compound, symmetry, system, method, result
HfFePtSi₂, I-4m2, -, r2SCAN, lowest ω_opt(Γ) (< 0 if imaginary) 93.01 1/cm
ditungsten carbide (W₂C), P-31m, uniaxial [0001] strain of +1.6%, TASK, electronic DOS in a window of about ±0.2 eV centered on the Fermi energy 0.532 states/eV per atom